rutile TiO2(100), 9.2 Å slab by PBEsol => ⟨d_NN⟩ 1.845 Å, geometric slab thickness excluding atomic radii 8.799 Å, smallest interatomic separation 1.825 Å
CeFeSi(100) in P4/nmm, 8.0 Å slab by PBEsol => ⟨d_NN⟩ 2.390 Å, geometric slab thickness excluding atomic radii 6.241 Å, smallest interatomic separation 2.308 Å
α-cristobalite SiO2(001) in P41212, 8.5 Å slab by LDA => ⟨d_NN⟩ 1.581 Å, geometric slab thickness excluding atomic radii 7.341 Å, smallest interatomic separation 1.512 Å
WMo5(100) in P2/m, 5.4 Å slab by PBEsol => ⟨d_NN⟩ 2.512 Å, geometric slab thickness excluding atomic radii 3.966 Å, smallest interatomic separation 2.482 Å
GaInAsBi(11-20) in P3m1, 4.3 Å slab by LDA => ⟨d_NN⟩ 2.502 Å, geometric slab thickness excluding atomic radii 2.952 Å, smallest interatomic separation 2.389 Å
MoSSe in P-3m1, two-dimensional structure, 5L by PBE+D3(BJ) => ⟨d_NN⟩ 2.445 Å, height difference Δz between the highest and lowest atoms 28.19 Å, average spacing between neighboring layers 6.236 Å
Ca2NCl(11-20) in R-3m, 7.2 Å slab by PBEsol => ⟨d_NN⟩ 2.387 Å, geometric slab thickness excluding atomic radii 5.690 Å, smallest interatomic separation 2.223 Å
tolbachite (CuCl2) in C2/m, two-dimensional structure, 2L by PBE+D3(BJ) => ⟨d_NN⟩ 2.284 Å, height difference Δz between the highest and lowest atoms 8.531 Å, average spacing between neighboring layers 5.774 Å
Al5P4As(100) in I-4, 17.6 Å slab by PBE => ⟨d_NN⟩ 2.375 Å, geometric slab thickness excluding atomic radii 16.77 Å, smallest interatomic separation 2.314 Å
chalcopyrite Ga2PAs in I-42d, (110) surface, 9.8 Å film by PBEsol => ⟨d_NN⟩ 2.363 Å, geometric slab thickness excluding atomic radii 8.349 Å, smallest interatomic separation 2.316 Å
InGaSeTe in Cm, two-dimensional structure, 2L by PBE+D3(BJ) => ⟨d_NN⟩ 2.595 Å, height difference Δz between the highest and lowest atoms 14.20 Å, average spacing between neighboring layers 8.563 Å
InTaO4, (001)-oriented film, about 8 Å thick, with selenium in place of the outermost oxygen by PBEsol => ⟨d_NN⟩ 2.078 Å, height difference Δz between the highest and lowest atoms 8.688 Å, nearest-neighbor distance between a substituted site and the rest of the film 2.445 Å
CdHgSe2 in P3m1, (11-20) surface, 8.7 Å film by PBEsol => ⟨d_NN⟩ 2.590 Å, geometric slab thickness excluding atomic radii 6.915 Å, smallest interatomic separation 2.563 Å
CsLaCdN2(100) in Cmc21, 5.6 Å slab by PBEsol => ⟨d_NN⟩ 2.373 Å, geometric slab thickness excluding atomic radii 5.412 Å, smallest interatomic separation 2.123 Å
AgGaSeTe(11-20) in P3m1, 5.8 Å slab by PBEsol => ⟨d_NN⟩ 2.508 Å, geometric slab thickness excluding atomic radii 5.233 Å, smallest interatomic separation 2.427 Å
ZrTi2SnS8 in Pm, sheet, 2 layers by PBE+D3(BJ) => ⟨d_NN⟩ 2.452 Å, height difference Δz between the highest and lowest atoms 8.867 Å, average spacing between neighboring layers 5.723 Å
AuCu2Sn in Ama2, (100) surface, 6.5 Å film by PBEsol => ⟨d_NN⟩ 2.636 Å, geometric slab thickness excluding atomic radii 4.935 Å, smallest interatomic separation 2.525 Å
TiCrC2(11-20) in R-3m, 4.4 Å slab by PBEsol (remark: doubtful) => ⟨d_NN⟩ 1.968 Å, geometric slab thickness excluding atomic radii 3.041 Å, smallest interatomic separation 1.907 Å
CoSn2 in I4/mcm, (101) surface, 6.1 Å film by PBEsol => ⟨d_NN⟩ 2.572 Å, geometric slab thickness excluding atomic radii 4.707 Å, smallest interatomic separation 2.526 Å
MgCdZn2O4(010) in Cm, 5.0 Å slab by PBEsol => ⟨d_NN⟩ 1.933 Å, geometric slab thickness excluding atomic radii 3.588 Å, smallest interatomic separation 1.869 Å
Hf3ZrN4(11-20) in R-3m, 6.4 Å slab by PBEsol => ⟨d_NN⟩ 2.150 Å, geometric slab thickness excluding atomic radii 4.645 Å, smallest interatomic separation 2.115 Å
In4Se3S in C2/m, two-dimensional structure, 2L by PBE+D3(BJ) => ⟨d_NN⟩ 2.609 Å, height difference Δz between the highest and lowest atoms 13.87 Å, average spacing between neighboring layers 8.399 Å
YNbO4(010) in Imm2, 9.9 Å slab by r2SCAN => ⟨d_NN⟩ 1.938 Å, geometric slab thickness excluding atomic radii 9.220 Å, smallest interatomic separation 1.712 Å
CoNiSi2 in P21, (100) surface, 4.4 Å film by PBEsol => ⟨d_NN⟩ 2.267 Å, geometric slab thickness excluding atomic radii 2.810 Å, smallest interatomic separation 2.247 Å
Ti2S3Se in Cm, sheet, 3 layers by PBE+D3(BJ) => ⟨d_NN⟩ 2.426 Å, height difference Δz between the highest and lowest atoms 15.04 Å, average spacing between neighboring layers 5.934 Å
CaC2 in I4/mmm, (001) surface, 6.3 Å film by r2SCAN => ⟨d_NN⟩ 1.674 Å, geometric slab thickness excluding atomic radii 4.328 Å, smallest interatomic separation 1.254 Å
chalcopyrite AgGaS2(110), 6.1 Å slab by PBE => ⟨d_NN⟩ 2.321 Å, geometric slab thickness excluding atomic radii 4.861 Å, smallest interatomic separation 2.212 Å
PtCo2Si6(001) in Immm, 5.7 Å slab by PBEsol => ⟨d_NN⟩ 2.278 Å, geometric slab thickness excluding atomic radii 3.868 Å, smallest interatomic separation 2.242 Å
rocksalt BaS(110) in Fm-3m, 4.4 Å slab by LDA => ⟨d_NN⟩ 2.914 Å, geometric slab thickness excluding atomic radii 1.947 Å, smallest interatomic separation 2.914 Å
WGeSi in I4mm, (100) surface, 11.4 Å film by PBEsol => ⟨d_NN⟩ 2.594 Å, geometric slab thickness excluding atomic radii 9.983 Å, smallest interatomic separation 2.507 Å
Ta2CuAl in Pmmm, (110) surface, 9.3 Å film by PBE => ⟨d_NN⟩ 2.725 Å, geometric slab thickness excluding atomic radii 7.586 Å, smallest interatomic separation 2.671 Å
MgNiO2 in R-3m, (11-20) surface, 6.0 Å film by PBE => ⟨d_NN⟩ 2.010 Å, geometric slab thickness excluding atomic radii 4.373 Å, smallest interatomic separation 1.998 Å